Computed values

Ta3Mo, (001) film, about 11 Å thick ({332} on the underlying cubic axes), with Hf for the outermost Ta
functional: PBEsol
mean distance to the nearest neighbour: 2.698 Å
height between the outermost atoms: 10.21 Å
distance from a replaced site to the nearest atom of the rest of the film: 2.775 Å